Computed values

N_O (next to 2 Zr) in trigonal barium zirconium tantalum oxide Ba3Zr2TaO9 [No. 164] (1 in 18) was studied in r2SCAN, where its lattice constant a equals 5.902 Å, its lattice constant c equals 7.233 Å, its mean distance from the doped site to its 2 nearest neighbours equals 2.027 Å and its change in volume per atom equals 0.578 %.
Within PBEsol+DMFT, orthorhombic zirconium chromium molybdenum phosphide ZrCr5MoP4 [No. 38] is found to have a largest lasting moment of a d shell in the paramagnet of 0.839 μB, a largest instantaneous moment of a d shell of 2.123 μB and a mass enhancement of the quasiparticles of 1.601.
trigonal Ba-La-Cu compound BaLa2Cu [No. 164] was studied in PBEsol (remark: doubtful), where its lattice constant a equals 4.113 Å and its lattice constant c equals 9.792 Å.
Pb_Sn (site 3 of 3) in trigonal Sn3Ge2Si7 [No. 156] (1 in 9) was studied in r2SCAN, where its lattice constant a equals 4.080 Å, its lattice constant c equals 20.05 Å, its mean distance from the doped site to its 4 nearest neighbours equals 2.607 Å and its change in volume per atom equals 0.444 %.
Within AM05, Nb_Sc in tetragonal Sc-Pd-Cu compound Sc2PdCu2 [No. 127] (1 in 12) (remark: doubtful: it includes the strain energy of another functional's geometry) is found to have a substitution energy of 1.21 eV.
Neutral Zn_i in trigonal ordered Ba0.5Sr0.5ZnSi0.5Sn0.5 [No. 156] (24-atom cell, from the pure elements) was studied in HSE06 (remark: doubtful: it includes the strain energy of another functional's geometry), where its formation energy equals 0.93 eV.
Within HSE06, tetragonal V-Fe-Ga compound VFeGa(110) [No. 107] (18.1 Å film) (remark: doubtful: it includes the strain energy of another functional's geometry) is found to have a surface energy of 1.94 J/m².
Within HSE06, a neutral Ni vacancy (12-fold site) in ZrNi5As [P4/mmm] (28-atom cell, from the pure elements) (remark: doubtful: it includes the strain energy of another functional's geometry) is found to have a formation energy of 1.53 eV.
monoclinic Na2CdSiSe3S [No. 8] was studied in HSE06, where its mean distance from Se to its nearest neighbour equals 2.289 Å and its mean distance from S to its nearest neighbour equals 2.129 Å.
orthorhombic Cd2OSe(110) [No. 36] (10.8 Å film) was studied in LDA (remark: doubtful: the cells may differ in a second way, such as a distortion that only some of them made, so their differences needn't come from the stated change), where its calculated smallest direct gap equals 0.633 eV.
Within PBEsol, Be_S (site 1 of 3) in triclinic Cu2C3S3 [No. 2] (1 in 12) is found to have a substitution energy of 1.94 eV.
Within r2SCAN, a (10-10)-oriented film of manganese aluminum oxide Mn2AlO6 (about 8 Å thick (on the ordered crystal's own axes), with Fe for the outermost Mn) is found to have a net magnetic moment of 0.67 μB per atom.
Within PBEsol, Mg_Cr in rhombohedral scandium indium chromium oxide ScIn2CrO6 [No. 146] (1 in 4) is found to have a net spin moment of the cell of 8 μB and a largest spin moment on one atom of 2.247 μB.
Within r2SCAN+rVV10, D022 TaNi3(100) [No. 139] (7.2 Å film) is found to have a work function of 4.74 eV.
ScPtGaAl [Cmc21] was studied in MACE-MPA-0 (machine-learned potential), where its shear modulus (Hill average) equals 48.33 GPa, its Young's modulus (Hill average) equals 126.9 GPa, its Poisson's ratio (Hill average) equals 0.313, its longitudinal speed of sound in a polycrystal equals 4.674 km/s, its transverse speed of sound in a polycrystal equals 2.439 km/s and its elastic Debye temperature equals 314.7 K.
Within PBEsol, cubic Mn-Al compound MnAl(110) [No. 221] (18.5 Å film) is found to have a density of states within about 0.2 eV of the Fermi level of 0.898 states/eV per atom, a spin polarisation near the Fermi level of -65.87 % and a largest spin moment on one atom of 2.624 μB.